DFT results

At the RPBE level, interstitial P in Mo₃Si (Pm3̄n, no. 223) (remark: not checked against measurements; a host atom left its site as it relaxed) shows a formation energy relative to that of P's most stable site (extreme Mo-rich limit, where a native defect costs no energy) of 6.31 eV, a formation energy relative to that of P's most stable site (extreme Si-rich limit, where a native defect costs no energy) of 4.34 eV and a formation energy relative to that of P's most stable site (chemical potentials midway between their two extremes) of 5.01 eV.